When an In atom (bonded to 6 O; 2.79 Å from the defect) at interstitial H (charge +1; as a hydroxyl; nearest metals In at 2.7 Å, Zn at 2.8 Å, In at 2.8 Å, In at 3.1 Å and In at 3.1 Å) in amorphous InGaZnO₄ cooled from the melt at 270 K/ps is calculated with HSE06 on r²SCAN geometries (remark: such values missed their lab check, which had only other elements; a learned potential made the glass; includes a lasting rearrangement of the glass), the ¹¹⁵In C_Q is -150 MHz.